## CsTlCl2 (Fm-3m)
hybrid DFT (HSE06) results
calculated band gap: 4.88 eV

## Li6Nd8Ti16O47 (Pm)
DFT (r2SCAN) results
remark: 4f levels left out
calculated band gap: 3.06 eV

## TlCuMnSe2 (I-4m2)
hybrid DFT (HSE06) results
calculated band gap: 1.87 eV

## Ta2O3(SeO4)2 (R-3m)
hybrid DFT (HSE06) results
calculated band gap: 4.45 eV

## tetragonal BiOI
G0W0 with spin-orbit coupling results
calculated band gap: 2.36 eV
expt.: band gap = 1.74 eV (matlockite, indirect)

## H-LaBO3 (P21/m, No. 11)
DD-r2SCANH with spin-orbit coupling results
calculated band gap: 7.74 eV

## monoclinic SbO3H (Cc, No. 9)
hybrid DFT (HSE06) results
calculated band gap: 3.22 eV

## LuOF (R-3m)
hybrid DFT (HSE06) results
calculated band gap: 6.33 eV

## cubic BeRu2Hf (Fm-3m, No. 225)
DFT (r2SCAN) results
calculated band gap: 0.00 eV

## wolframite-type TaInO4
hybrid DFT (HSE06) results
calculated band gap: 5.37 eV

## tetragonal InAuBa2O5 (P4/mmm, No. 123)
hybrid DFT (HSE06) results
calculated band gap: 1.93 eV

## tetragonal TcTi2H2 (I4/mmm, No. 139)
DFT (r2SCAN) results
calculated band gap: 0.00 eV